DFT results

AlN, vacancy–Sc defect pair (V_Al–Sc_Al), charge -1, spin 1, about Cs symmetry, nucleus: N with 3 Al at 1.87 to 1.89 Å, with the most spin, mean of 2 alike
functional: HSE06 hybrid DFT
local p-channel spin population (PAW-sphere projection): 0.509 electrons

third transition state in the aqueous cleavage of the Si-O bond of Si(CH3)2(OH)-OSi(OH)3 (a cluster model of a low-k organosilicate) by HF with H3PO4, 3 further explicit waters, etchant at 1 mol/L, its parts already together, associative path; at this point: Si-O breaks and H transfer
functional: B3LYP-D4/C-PCM
d(Si–O) for the bond to the leaving group: 2.035 Å
imaginary frequency magnitude: 695 cm⁻¹

substitutional P on the Cl site in freestanding BiOCl monolayer
functional: dielectric-dependent range-separated hybrid r2SCAN
remark: a further charge may be stable
equilibrium charge state at midgap: 2 e
upper limit of the stable charge-state range: 2 e
lowest stable charge state: -2 e

H-decorated V_O near the interface between the (100) face of orthorhombic Hf0.5Zr0.5O2 and amorphous Al2O3, 0.7 Å into the a-Al2O3 from interface 1
functional: HSE06 hybrid DFT
remark: one site in one model; the passivant doesn't stay bonded at the defect; its depth differs with its charge; this method missed its lab check
ε(+3/+1) − E_VBM (orthorhombic Hf0.5Zr0.5O2): 2.83 eV